Within r2SCAN+rVV10 on rescaled rev-vdW-DF2 geometries, the Al3Sc(111) slab with one N atom substituted at the Al site 2.5 Å below its Al/Sc-terminated surface (N relaxes off the site) (remark: the same calculation in rev-vdW-DF2 missed its lab check on pure metals) is found to have a substitution energy (N taken from gaseous NH3 minus 3/2 H2, Al returned to solid Al) of 0.86 eV and a segregation energy (from the like site 4.9 Å deep, negative if this site is favored) of -0.14 eV.